First-principles data

Measurements on InSe (phase not stated) find a band gap of 1.2 eV. When InSe (space group No. 58) is calculated with PBE0, the calculated E_gap is 1.40 eV.
When a (010)-oriented WMo surface (space group No. 65) (9.0-Å-thick slab) is calculated with DFT (r2SCAN), the DOS within ~0.2 eV of EF is 0.792 states/eV per atom.
When a (100)-oriented β-GaAlO3 surface (11.9-Å-thick slab) is calculated with HSE06@PBE, the E_vac − E_VBM is 8.51 eV.
When As substituting for S in ZnGaPS (space group R3m) (1 in 7) is calculated with DFT (PBEsol), the calculated largest energy gap near the Fermi level is 1.702 eV and the calculated HOMO-LUMO gap is 0.000 eV.
When ScAlN2 (space group No. 156) is calculated with PET-OMAD-S (machine-learned potential), the volume is 12.3 Å³ per atom.
When a sheet of HfZrSe4 is calculated with optB88-vdW, the E_vac − E_VBM is 5.81 eV.
In experiments on TiSi2 (Fddd), the formation enthalpy is -42.9 kcal/mol (298 K). When C49 TiSi2 (space group Cmcm) is calculated with DFT (r2SCAN), the formation enthalpy is -0.55 eV per atom.
We ran optB88-vdW on NbW3Se2S2Te4 (space group No. 6) and found that its calculated E_gap is 0.00 eV.
We ran PBE+D3(BJ) on a sheet of In3GaSe4 (space group No. 6) (2L) (remark: doubtful) and found that its CBM depth below vacuum is 4.66 eV.
We ran DFT (PBEsol) on a (100)-oriented AuBiTe4 surface (space group No. 10) (11.7-Å-thick slab) and found that its γ_surf is 0.24 J/m^2.
We ran DFT (r2SCAN) on a (100)-oriented Al5P4As surface (space group No. 44) (3.9-Å-thick slab) and found that its E_vac − E_VBM is 6.21 eV.
When a sheet of AuI (space group No. 138) (3L) is calculated with PBE+D3(BJ), the direction-averaged hole mass mh (harmonic mean) is 0.391 mₑ.
When Ag_Zn in NaZnSb (space group No. 129) (1/8 substitution) is calculated with DFT (PBE), the DOS within ~0.4 eV of EF is 0.155 states/eV per atom.
When TlGaSeTe (space group R3m) is calculated with SCAN, the calculated E_gap is 0.21 eV.
When Pd (fcc, Fm-3m) is measured, the mean surface energy is 2.1 J/m². We ran MACE-MPA-0 (machine-learned potential) on a (111)-oriented Pd surface (6.7-Å-thick slab) and found that its γ_surf is 1.33 J/m^2.
When BiSbSeTe2 (space group No. 160) is calculated with DFT-LDA, the volume is 30.1 Å³ per atom.